Computed values

Formula, Symmetry, System, Theory, Remark, Result
monoclinic molybdenum diarsenide, "C2/m, #12", "Se dopant on a Mo site, 1 in every 12 substituted", LDA, doubtful: it includes the strain energy of another functional's geometry, substitution energy 3.5 eV
rhombohedral Zr₃Te₂Se, "R32, #155", -, PBEsol, -, formation enthalpy -1.1 eV per atom
trigonal ordered GaSi₀.₅Ge₀.₅O₃, "P31m, #157", -, r2SCAN, -, "hole conductivity effective mass (directional harmonic mean) 1.023 mₑ; E_mix (ref. GaGeO₃ and GaSiO₃, both P3̄1m) -13.33 meV atom⁻¹"
triclinic Sc₅InSb₂Te₄, "P1, #1", -, r2SCAN, -, volume per atom 27 Å^3/atom
La2Ni4InGa3, P-4m2, "neutral Ga-on-La antisite, 30-atom cell, from the pure elements", optPBE-vdW, doubtful: it includes the strain energy of another functional's geometry, formation energy 2.8 eV
Mg7In2, P-31m, "(11-20) surface, 5.5 Å film", PBEsol+D3(BJ), doubtful: it includes the strain energy of another functional's geometry, surface energy σ 1.0 J m⁻²
TiAgAl3, R3m, "neutral Al-on-Ti antisite, 35-atom cell, from the pure elements", PET-MAD-S 1.6 (machine-learned potential), -, formation energy -0.4 eV
Y₂GeCl₂, -, freestanding sheet, HSE06, -, theoretical largest E_g near the Fermi energy 0.686 eV; theoretical E_gap (HOMO-LUMO) 0.686 eV
hexagonal Zr₃RhNi₂Ga₃, "P6̄2m, #189", "(101̄0) slab, film 12.0 angstroms in thickness", r2SCAN+rVV10, -, density of states within about 0.2 eV of the Fermi energy 0.724 states/eV per atom
monoclinic ordered Ga₀.₅Al₀.₅As₀.₇₅Sb₀.₂₅, "Cm, #8", -, r2SCAN, -, theoretical largest E_g near the Fermi energy 0.445 eV; theoretical E_gap (HOMO-LUMO) 0.445 eV
Nb2VWC3, R3m, -, PET-MAD-S 1.6 (machine-learned potential), -, Voigt–Reuss–Hill shear modulus 84.97 GPa; Hill Young's modulus E_H 227.5 GPa; elastic stiffness constant C11 418.8 GPa; elastic stiffness constant C12 143.7 GPa; elastic stiffness constant C13 163.3 GPa; elastic stiffness constant C33 343.9 GPa
monoclinic RbLiCdS₂, "C2/m, #12", "neutral Li monovacancy, 30 atoms per supercell, pure elements as reference", PET-OMAD-S (machine-learned potential), -, formation energy 2.8 eV
tetragonal Au₁₄ZnIn, "P4/mmm, #123", "neutral B interstitial, 32 atoms per supercell, pure elements as reference", vdW-DF-C09, doubtful: it includes the strain energy of another functional's geometry, formation energy 1.6 eV
rhombohedral In₃Ga₄P₃As₄, "R3m, #160", "Cd dopant on an In site (next to 4 As), 1 in every 9 substituted", BLYP, doubtful: it includes the strain energy of another functional's geometry, substitution energy 0.6 eV
monoclinic Ca₂BiF, "P2₁/c, #14", "(001) slab, film 6.9 angstroms in thickness", HISS, -, theoretical band gap 1.7 eV
orthorhombic VMoC, "Pca2₁, #29", "S dopant on a C site, 1 in every 8 substituted", HSE06, -, density of states within about 0.4 eV of the Fermi energy 0.458 states/eV per atom
CsMnBiCl6, P312, "(11-20) surface, 10.2 Å film", r2SCAN+rVV10, -, maximum spin magnetic moment on a single atom 4.540 μ_B
orthorhombic Ta₅NbMo₆, "Immm, #71", "neutral B interstitial, supercell size: 24 atoms", r2SCAN, -, density of states within about 0.4 eV of the Fermi energy 0.623 states/eV per atom
orthorhombic AgCu₇, "Fmmm, #69", "Li dopant on an Ag site, 1 in every 4 substituted", r2SCAN, -, lattice parameter a 5.161 Å; cell length b 7.222 Å; lattice constant c 10.34 Å; mean dopant-site bond length (CN = 12) 2.552 Å; change in cell volume per atom -1.401 %
Sc4CSe2S, Cmmm, -, BLYP, -, formation enthalpy -1.5 eV per atom
tetragonal V₃Cr₅, "P4/mmm, #123", "(110) slab, film 10.1 angstroms in thickness", PBEsol, -, surface energy σ 3.4 J m⁻²
rhombohedral Sc₃Rh₄Cu, "R3̄m, #166", -, r2SCAN, -, volume per atom 15 Å^3/atom
monoclinic Sr₃Cr₂O₈, "C2, #5", "(100) slab, film 12.9 angstroms in thickness", SOGGA, -, WF 3.0 eV
W8Mo, I4/mmm, "neutral W vacancy (next to 2 Mo and 6 W), 27-atom cell", rev-vdW-DF2, -, density of states within about 0.4 eV of the Fermi energy 0.555 states/eV per atom